First-principles data

orthorhombic ordered CsSnCl2.5I0.5 (Amm2); HSE; longest distance from Cs to its first shell of neighbours: 3.946 Å